r2SCAN, with a core hole predicts that Zn2H4C(CO3)2 in Cm (element: C) has a site-averaged carbon 1s XPS binding energy calculated with a core hole of 285.95 eV and a maximum C 1s BE difference between sites of 5.59 eV.